Calculated properties

single Mg adatom at a close-packed step on the Ir(100) surface by r²SCAN+rVV10 -> d(Ir)_min at the bottom of the step 2.72 Å, Bader charge at the step's foot 1.53 e, magnitude of the Hirshfeld-partitioned spin moment at the step foot 0.00 μ_B